DFT results

| Compound | Case | Functional | Remark | log10(k/s⁻¹) from the adsorbed state at 250 °C |
|---|---|---|---|---|
| pristine W(110) | reaction [C5H4N]* + Hf(NEtMe)4 → NEtMe* + [C5H4N]Hf(NEtMe)3* (Hf(NEtMe)4 = tetrakis(ethylmethylamido)hafnium) at a full inhibitor layer of pyridine (bound by pyridine → C5H4N* + ½ H2; 4.7 per nm²), less one molecule per cell,, cell footprint 1.48 nm², gas pressure set to 10 Pa | transition-state theory on rev-vdW-DF2//r²SCAN+rVV10 | not checked against measurements; from a constrained structure, not a true saddle; with estimated vibrations | -16.1 |
| amorphous Si3N4 surface with 4.3 NH2 nm⁻² and 4.3 NH nm⁻² | reaction CoCp(CO)2 → CoC7H5O2* (in which the surface's Si-N bond parts; CoCp(CO)2 = dicarbonyl(cyclopentadienyl)cobalt), cell footprint 1.16 nm², gas pressure set to 10 Pa | transition-state theory on optB88-vdW//r²SCAN+rVV10 | r2SCAN+rVV10 missed its lab check on sticking probabilities; its edge-sharing tetrahedra may be unusually reactive; one patch of a glass that a learned potential made; the slab has a lower form; with estimated vibrations | -3.5 |
| amorphous HfO2 with 6.7 OH per nm² | reaction C4H12NSi* + H2 → C4H13NSi + H* at a full inhibitor layer of bis(dimethylamino)dimethylsilane (bound by SiMe2(NMe2)2 + H* → SiC4H12N* + C2H7N; 1.7 per nm²), 1.19 nm² cell, gas at 10 Pa | transition-state theory on ωB97M-V//r²SCAN+rVV10 | r2SCAN+rVV10 missed its lab check on layers' densities and losses; from a constrained structure, not a true saddle; one patch of a glass that a learned potential made; with estimated vibrations | -18.1 |
| non-crystalline SiO2 with 4.1 surface OH groups per square nanometer | reaction O-H* + HfCp(NMe2)3 → O-Hf(C5H5)(NMe2)2* + HNMe2 (HfCp(NMe2)3 = (cyclopentadienyl)tris(dimethylamido)hafnium) at a full inhibitor layer of butylphosphonic acid (bound by BuPO3H2 + OH* → PC4H10O3* + H2O; 3.4 per nm²), less one molecule per cell,, cell footprint 1.45 nm², gas pressure set to 10 Pa | transition-state theory on ωB97M-V//r²SCAN+rVV10 | not checked against measurements; a spectator ligand has slipped on or left its metal; one patch of a glass that a learned potential made; the slab has a lower form; with estimated vibrations | -1.5 |
| pristine Cu(111) | reaction Hf(NMe2)4 → C8H23HfN4* + H* (by C-H scission; Hf(NMe2)4 = tetrakis(dimethylamido)hafnium) at a full inhibitor layer of butylphosphonic acid (bound by BuPO3H2 → PC4H10O3* + ½ H2; 5.4 per nm²), cell footprint 1.48 nm², gas pressure set to 10 Pa | transition-state theory on rev-vdW-DF2//r²SCAN+rVV10 | not checked against measurements; a surface atom is drawn up, over an unknown barrier; from a constrained structure, not a true saddle; with estimated vibrations | -24.6 |
| H-capped silicon (100)-(2×1) surface, one H on each atom of the dimers | reaction AcOH → OAc* + H* (by O-H scission, opening one of the surface's Si-Si bonds; AcOH = acetic acid), cell footprint 1.18 nm², gas pressure set to 10 Pa | transition-state theory on ωB97M-V//r²SCAN+rVV10 | r2SCAN+rVV10 missed its lab check on sticking probabilities; with estimated vibrations | -3.7 |
| non-crystalline Al2O3 with 7.2 surface OH groups per square nanometer | reaction [C2H2N3]* + Mo(CO)6 → [C2H2N3]Mo(CO)5* + CO at a full inhibitor layer of 1,2,4-triazole (bound by triazole + OH* → C2H2N3* + H2O; 2.7 per nm²), less one molecule per cell,, cell footprint 1.11 nm², gas pressure set to 10 Pa | transition-state theory on ωB97M-V//r²SCAN+rVV10 | not checked against measurements; an unconfirmed saddle; one patch of a glass that a learned potential made; the slab has a lower form; with estimated vibrations | -1.1 |
| pristine Ru(0001) | reaction HfCp(NMe2)3 → Hf(C5H5)(NMe2)2* + NMe2* (HfCp(NMe2)3 = (cyclopentadienyl)tris(dimethylamido)hafnium) at a full inhibitor layer of iodoethane (bound by EtI → C2H4* + I* + ½ H2; 2.5 per nm²), cell footprint 1.57 nm², gas pressure set to 10 Pa | transition-state theory on rev-vdW-DF2//r²SCAN+rVV10 | not checked against measurements; from a constrained structure, not a true saddle; the inhibitors move aside, over an unknown barrier; with estimated vibrations | -16.3 |
| Cu2O(100) surface bearing 5.6 bridging OH groups per nm², representing the native oxide of copper | reaction O-[C4H12NSi]* + Ru(EtCp)2 → O-Ru(EtCp)* + [C4H12NSi]EtCp (Ru(EtCp)2 = bis(ethylcyclopentadienyl)ruthenium) at a full inhibitor layer of bis(dimethylamino)dimethylsilane (bound by SiMe2(NMe2)2 + H* → SiC4H12N* + C2H7N; 1.4 per nm²), cell footprint 1.43 nm², gas pressure set to 10 Pa | transition-state theory on HSE06-D3(BJ)//r²SCAN+rVV10 | not checked against measurements; from a constrained structure, not a true saddle; with estimated vibrations | -33.5 |
| bare TiN(100) | reaction aniline → C6H6N* + H* (by C-H scission, with the H going to the surface's N), 1.16 nm² cell, gas at 10 Pa | transition-state theory on optB88-vdW//r²SCAN+rVV10 | r2SCAN+rVV10 missed its lab check on sticking probabilities; with estimated vibrations | -0.8 |
| bare Mo(110) | reaction Hf(NMe2)4 → Hf(NMe2)3* + NMe2* (Hf(NMe2)4 = tetrakis(dimethylamido)hafnium) at a full inhibitor layer of pyridine (bound by pyridine → C5H4N* + ½ H2; 4.6 per nm²), less one molecule per cell,, 1.54 nm² cell, gas at 10 Pa | transition-state theory on rev-vdW-DF2//r²SCAN+rVV10 | not checked against measurements; with estimated vibrations | -9.8 |
| amorphous WO3 with 4.1 OH/nm² (model of the native oxide on W) | reaction HfCp(NMe2)3 → Hf(C5H5)(NMe2)2* + NMe2* (HfCp(NMe2)3 = (cyclopentadienyl)tris(dimethylamido)hafnium), cell footprint 1.46 nm², gas pressure set to 10 Pa | transition-state theory on optB88-vdW//r²SCAN+rVV10 | r2SCAN+rVV10 missed its lab check on sticking probabilities; one patch of a glass that a learned potential made; with estimated vibrations | 11.0 |
| pristine Co(0001) | reaction [C5H7O2]* + Hf(NMe2)4 → NMe2* + [C5H7O2]Hf(NMe2)3* (Hf(NMe2)4 = tetrakis(dimethylamido)hafnium) at a full inhibitor layer of acetylacetone (enol) (bound by Hacac → C5H7O2* + ½ H2; 2.7 per nm²), cell footprint 1.47 nm², gas pressure set to 10 Pa | transition-state theory on rev-vdW-DF2//r²SCAN+rVV10 | not checked against measurements; a higher saddle may lie on the way; an unconfirmed saddle; with estimated vibrations | -16.3 |
| non-crystalline Ta2O5 with 4.7 surface OH groups per square nanometer | reaction O-H* + MoOF4 → O-MoF4(OH)*, cell footprint 1.27 nm², gas pressure set to 10 Pa | transition-state theory on HSE06-D3(BJ)//r²SCAN+rVV10 | r2SCAN+rVV10 missed its lab check on sticking probabilities; a lower path may exist; a proton moves first, over the path's highest saddle; includes a surface proton's move; one patch of a glass that a learned potential made; other bonds change too; the slab has a lower form | 9.3 |
| amorphous MoO3 with 4.1 OH/nm² (model of the native oxide on Mo) | reaction O-H* + HfCp2Me2 → O-Hf(C5H5)2Me* + CH4 (HfCp2Me2 = bis(cyclopentadienyl)dimethylhafnium), cell footprint 1.46 nm², gas pressure set to 10 Pa | transition-state theory on rev-vdW-DF2//r²SCAN+rVV10 | this method missed its lab check on sticking probabilities; an upper limit; from a constrained structure, not a true saddle; one patch of a glass that a learned potential made; with estimated vibrations | 5.5 |
| hydroxylated monoclinic ZrO2 (-111) surface with a bridging OH density of 4.5 nm⁻² | reaction O-H* + RuCpEt(CO)2 → O-Ru(C5H5)(CO)2* + C2H6 (RuCpEt(CO)2 = dicarbonyl(cyclopentadienyl)(ethyl)ruthenium), cell footprint 1.33 nm², gas pressure set to 10 Pa | transition-state theory on HSE06-D3(BJ)//r²SCAN+rVV10 | r2SCAN+rVV10 missed its lab check on sticking probabilities; the saddle may be that of another motion; with estimated vibrations | -3.1 |